DFT results

## reaction Cu(P(CH3)3)(acac)(g) + 3 Al(CH3)3(g) → CuAl2(s) + Al(acac)(CH3)2(g) + P(CH3)3(g) + 7 CH3(g), acac: acetylacetonate
r2SCAN+rVV10//rev-vdW-DF2 results
remark: this method missed its lab check, putting depositions too far uphill
electronic energy change of the reaction, ΔE: 8.38 eV
ΔG_rxn (200 °C, each gas at 1 bar): 4.80 eV
ΔG_rxn (300 °C, each gas at 1 bar): 4.18 eV
ΔG_rxn (400 °C, each gas at 1 bar): 3.57 eV

## the gas-phase protolysis Zr(CH3O)Cl3 + CH3OH → Zr(CH3O)2Cl2 + HCl
r2SCAN-D4//ωB97X-D3(BJ) results
remark: the same calculation in ωB97M-V missed its lab check on transition metals' reaction enthalpies
ΔH_rxn at 298 K: 10.3 kJ mol⁻¹

## Pd diffusion along the (10-12)[1-210] symmetric tilt grain boundary in hcp Ru
DFT (r2SCAN) results
remark: this method missed its lab check
Pd_Ru–V_Ru pair migration barrier along [1-210]: 2.62 eV
Pd_Ru–V_Ru pair migration barrier along [10-1-1]: 2.95 eV

## an O vacancy in amorphous SnO2, mean over sites
r2SCAN + transition-state theory results
remark: a learned potential made the glass; not checked against measurements; leaves out hops that are too fast for the theory, which lowers the mean
log10(rate/s⁻¹) at T = 100 °C, vacancy migration by the lowest-barrier single hop, charge +2: 2.4
log10(rate/s⁻¹) at T = 250 °C, vacancy migration by the lowest-barrier single hop, charge +2: 5.5
log10(rate/s⁻¹) at T = 400 °C, vacancy migration by the lowest-barrier single hop, charge +2: 7.1

## Rh [Fm-3m, cubic], cleavage fracture on a (111) plane decorated with Pd_Rh substitutional defects, 4.0 Pd atoms/nm² (1 per 4 primitive surface cells), charge-neutral supercell, cleaved between atomic layers 2.19 Å apart
RPBE on rescaled r2SCAN geometries results
remark: not checked against measurements; may be of another magnetic state
ideal work of separation to form two relaxed surfaces: 3.37 J/m²

## amorphous In-Ga oxide (In:Ga = 1:5), Ga atom (bonded to 4 O; 3.61 Å from the defect) at an O vacancy (charge 0; the missing O was bonded to 1 In and 2 Ga; nearest metals Ga at 1.3 Å, Ga at 1.8 Å, In at 2.4 Å, Ga at 3.3 Å and Ga at 3.6 Å)
DFT (r2SCAN) results
remark: such values missed their lab check; a learned potential made the glass
⁷¹Ga QCC (C_Q): 22.6 MHz
quadrupole asymmetry parameter η: 0.36

## TiSi2 [Cmcm], Pt migration by the interstitial mechanism, axes a < c < b
optB86b-vdW on r2SCAN geometries results
remark: not checked against measurements
migration energy along [100]: 2.56 eV
migration barrier within the (010) plane: 2.61 eV
upper-bound activation energy for migration in three dimensions: 3.55 eV
transition-state solution energy of Pt, highest saddle, vs. elemental bulk Pt: 3.89 eV

## amorphous oxide of In and Ga in the atomic ratio 1:2, In atom (bonded to 5 O; 3.57 Å from the defect) at an O vacancy holding two H (charge +2; as one H on metal and a hydroxyl; the missing O was bonded to 2 Ga; nearest metals Ga at 1.8 Å, Ga at 2.0 Å, Ga at 2.7 Å, In at 3.3 Å and In at 3.5 Å)
LAK on r2SCAN geometries results
remark: such values missed their lab check, which had only other elements; a learned potential made the glass
¹¹⁵In quadrupolar coupling constant C_Q: -242 MHz

## bare GaP(110), etch step *GaCl + Cl2(g) → *GaCl-Cl + Cl (on 1 P), where Cl is shared with Ga (Cl2 splitting its Cl-Cl bond; once the site has reacted with 1 Cl2), 1.25 nm² cell
r2SCAN+rVV10 results
remark: the molecule first splits at other atoms; the saddle covers only a later part of the step; charges from the smooth valence density
net Bader charge on the atoms originating from the gas at the transition state: -1.17 e

## the reaction COH* → CO* + H* on Si-terminated ZrSi2(021) (axes c < a < b)
harmonic transition-state theory on RPBE//rev-vdW-DF2 results
log10 of the rate constant of the forward reaction in s⁻¹ at 200 °C: 6.7
log10 of the rate constant of the forward reaction in s⁻¹ at 300 °C: 7.7
log10 of the rate constant of the forward reaction in s⁻¹ at 400 °C: 8.4
base-10 logarithm of the per-site reverse rate constant in s⁻¹ at 300 °C and unit coverages: -1.2

## Ni(CO)4 adsorbed on Al/Ni-terminated NiAl(110) precovered with 5.3 CH3 per nm², 0.94 nm² cell
optB88-vdW//rev-vdW-DF2 results
remark: the same calculation in rev-vdW-DF2 missed its lab check on clean surfaces
adsorption energy (negative values indicate binding): -1.65 eV
weakening of adsorption relative to the clean surface (positive if weaker): 0.01 eV

## Ni [Fm-3m, cubic], free-standing (110) slab, 0.49 nm thick,, 4-layer slab
DFT-PBEsol results
geometry-optimised interlayer separation (layers 1 and 2 from the top): 1.088 Å
geometry-optimised interlayer separation (layers 2 and 3 from the top): 1.299 Å
geometry-optimised interlayer separation (layers 3 and 4 from the top): 1.088 Å